First-principles data

formula  symmetry  system  theory  remark  result
KGeIO₆  No. 149  -  DFT (r2SCAN)  -  E_form -1.16 eV/atom
SnAu₃Na₂  No. 166  -  DFT (r2SCAN)  -  density ρ 9.79 g/cm3; ΔE vs. competing phases 34 meV/atom; E_coh per atom 2.97 eV/atom; N(E_F) 0.25 per eV per atom
CsCl-type HgCa  No. 221  wavelength: 633, thickness: 10  PBEsol, for the best-conducting or the mean polarisation  above a zero of ε1 at 3.83 eV that is too damped to count  first plasmon energy E_p (best-conducting or mean polarisation) 6.54 eV
ScHfN2  R-3m  -  anisotropic Eliashberg theory in PBEsol  -  superconducting critical temperature T_c (anisotropic Migdal–Eliashberg) 0.9 K
PbMgLi₂  No. 225  -  DFT (r2SCAN)  -  magnetic moment per atom 0.00 Bohr magnetons per atom
WNbRbO₆  No. 19  -  DFT (r2SCAN)  -  density ρ 4.41 g/cm3; ΔE vs. competing phases 149 meV/atom; E_coh per atom 6.03 eV/atom
Ga₁₃Cu₉S₂₄  No. 81  -  a calculation of effective masses (r²SCAN on HSE06+D3's structure, without spin-orbit coupling)  or more  hole effective mass in the heaviest direction 50 mₑ
TiK₂S₃  No. 15  -  DFT (r2SCAN)  -  ε_inf 4.84